DFT results

[optB86b-vdW on r2SCAN geometries] hafnium monocarbide (space group Fm-3m, cubic), vacancy-mediated Na diffusion, Hf sublattice, paired with V_Hf, rich limits at the elemental references or the onset of spontaneous vacancy formation, other compounds not considered (remark: the same calculation in r2SCAN missed its lab check; a lower path may be missing; diffusion in real samples may be far faster): Hf-rich activation energy for diffusion via equilibrium vacancies = 11.07 eV, C-rich activation energy for diffusion via equilibrium vacancies = 9.65 eV
[rev-vdW-DF2] α-cristobalite SiO2(101) with 4.9 single silanols per nm², band of the bend of CH bonded to two C and Hf (the 2nd highest in wavenumber of 6 such; one mode per cell) at the reacting site before the step O-Hf(C5H5)(NMe2)(OH)* + H2O → O-Hf(C5H5)(OH)2* + HNMe2 (earlier: HfCp(NMe2)3 binds at O-H and loses NMe2 as HNMe2, then H2O replaces the grafted group's NMe2 with OH, releasing HNMe2), 1.6 nm² cell (remark: not checked against measurements): infrared intensity I⊥ (per cell, field perpendicular to the surface plane) = 0.1 km/mol
[HSE06 on r2SCAN geometries] amorphous In-Zn oxide (In:Zn = 1:5), O atom (neighbours In at 2.01 Å (which has 4 O), Zn at 2.01 Å (4 O), Zn at 2.12 Å (4 O), Zn at 2.27 Å (4 O); 2.29 Å from the defect) at an O vacancy (charge 0; the missing O was bonded to 1 In and 3 Zn; nearest metals Zn at 1.7 Å, Zn at 1.9 Å, Zn at 2.0 Å, In at 2.6 Å and Zn at 3.1 Å) (remark: such values missed their lab check; a learned potential made the glass; it may ionize in a larger cell): NQCC C_Q for ¹⁷O = -3.16 MHz, EFG asymmetry parameter η = 0.60
[r2SCAN+rVV10] ordered Mg0.75Cd0.25Te (space group P-43m, cubic), Au_Mg defect, atomically ordered alloy (remark: the spin is unsure): unpaired electron number in the q = 0 state = 1, unpaired electron number in the q = -1 state = 0.0
[rev-vdW-DF2] hydroxylated m-HfO2(-111) with 2.3 terminal and 2.3 bridging OH groups per nm², band of the O-Si stretch of SiH bonded to Hf and two O (one mode per cell) at the reacting site after the step O-H* + SiH3(NSi2H6) → O-SiH3* + disilazane, cell area 1.3 nm² (remark: such values missed their lab check in r2SCAN+rVV10; the product may have lower forms): ν̃_harm = 692 1/cm
[r²SCAN] Ni2Al3 (space group P-3m1, trigonal), I_i defect, alternative low-energy site, I kicks out a host Al atom and occupies its site, coordinated by 5 Ni and 6 Al, 0.28 Å from the nearest ideal Al position, with host Al displaced off-lattice (remark: rough, from a coarse k-mesh): defect relaxation volume = 19.5 Å3
[HSE] a regular Al-O bond near the interface of Al2O3 on GaN(0001), 1.1 Å into the amorphous Al2O3 from interface 2, the N face, (000-1), of GaN against Al2O3, total charge 0, reaction: among the atoms of Al-O + HF, a step that breaks Al-O and O-H and forms Al-O and O-H (remark: one path at one site in one model; not checked against measurements): ΔE = E_final − E_initial = 0.38 eV
[HSE06-D3(BJ)//r2SCAN+rVV10] bare Si(001)-2×1, reaction Al(CH3)3(g) → Al(CH3)2* + CH3* (dissociative adsorption; the two halves go to neighbouring atoms of two dimers in one row) at whichever two nearby dimer atoms give the lowest path (bare Si and bare Si), 2.36 nm² supercell (remark: a state with two lone dangling bonds may have a lower, spin-polarized form; its k-points omit Γ, so the gap may be too wide): theoretical band gap of the thin slab with adsorbed products (surface states included) = 0.89 eV
[ωB97M-V/C-PCM//B3LYP-D4] aqueous acid hydrolysis with H3O⁺ of the Zr–O bond of Zr(OSiH3)2(OH)–OSiH3 (cluster model of Zr silicate), hydrolytic pathway, 1 M etchant, 3 added explicit waters (remark: this method missed its lab check; includes the metal's uptake of water; the metal may hold too few waters; forms with a further bridge, which can be much lower, were left out): reactant-complex free energy at 25 °C, referenced to the free reactants = -61.0 kJ/mol, activation free energy ΔG‡ for breaking the Zr-O bond at 25 °C (referenced to infinitely separated reactants) = -18.2 kJ/mol, Gibbs free energy of the product complex relative to the separated reactants at 25 °C = -29.3 kJ/mol
[HSE06-D3(BJ)//r2SCAN+rVV10 with a ωB97M-V cluster correction] NH2/NH-terminated β-Si3N4(0001) (6.0 NH2/nm², 6.0 NH/nm²), etch step (*N)2(*NH)Si(CF3) + HF(g) + H2O(g) → (*N)2SiF(CF3) + *NH2 + H2O(g) (HF breaking the Si-N back bond (to *NH), with H2O as the proton's relay), 1.50 nm² surface cell (remark: not checked against measurements; a proton is already shared or passed in the adsorbed state): simultaneous adsorption energy of both reactant molecules (below zero when bound) = -1.25 eV
[collision-limit rate theory on ωB97M-V//ωB97X-D3(BJ)] gas-phase proton-transfer reaction ZrHCl3 + H2 → ZrH2Cl2 + HCl (remark: this method missed its lab check on rates; no saddle was found, and the real rate may be far lower): upper bound on log10(k∞/cm³ molecule⁻¹ s⁻¹) at 100 °C = -35.3, upper bound on log10(k∞/cm³ molecule⁻¹ s⁻¹) at 200 °C = -29.4, upper bound on log10(k∞/cm³ molecule⁻¹ s⁻¹) at 300 °C = -25.6, upper bound on log10(k∞/cm³ molecule⁻¹ s⁻¹) at 400 °C = -22.9
[r2SCAN+rVV10] Y_1 on Ni(100) (remark: this method missed its lab check on barriers): ΔE_hop, easy direction = 0.231 eV
[RPBE//r2SCAN+rVV10] H-terminated 4H-SiC(0001) (one H per top Si) with 6.1 H per nm² replaced by Cl, 0.98 nm² surface cell (remark: on the hexagonally stacked one of this polytype's two terraces; r2SCAN+rVV10 missed its lab check on level shifts): change in the vacuum level from the unmodified surface, with potentials aligned deep in the slab = 0.59 eV
[r2SCAN-D4//rev-vdW-DF2] sublimation Fe2(C9H20N3)2(hmds)2(s) → Fe2(C9H20N3)2(hmds)2(g) (C9H20N3 has SMILES CCN(CC)C(=[N-])N(CC)CC), molecular crystal, space group P-1, Z = 2 in the primitive cell (remark: the same calculation in rev-vdW-DF2 missed its lab check on differences between like compounds; the crystal's bond lengths may be wrong, to judge by measurements): energy of sublimation in the static-lattice approximation = 163.9 kJ/mol, Δ_subH at 298 K (approximated by static Δ_subE − 2RT) = 158.9 kJ/mol, D4 dispersion contribution to the static sublimation energy = 125.0 kJ/mol
[PBEsol on r2SCAN geometries] Ti3SiC2 (space group P63/mmc), Pd migration by the vacancy mechanism, on Si's site, paired with a vacancy of Si (remark: not checked against measurements): Eb(solute–vacancy), with Eb > 0 for attraction = 0.01 eV
[HSE06 on r2SCAN geometries] amorphous In-Ga-Zn-O (In:Ga:Zn = 1:4:1), O atom (bonded to 2 Ga and 1 Zn; 3.75 Å from the defect) at interstitial H (charge -1; as a hydroxyl; nearest metals Ga at 2.4 Å, Zn at 2.4 Å, Ga at 2.5 Å, Ga at 2.5 Å and In at 2.8 Å) (remark: such values missed their lab check; a learned potential made the glass; metals trap two of the electrons, and in HSE06 such forms are almost never as stable as charge +1): NQCC C_Q for ¹⁷O = 5.31 MHz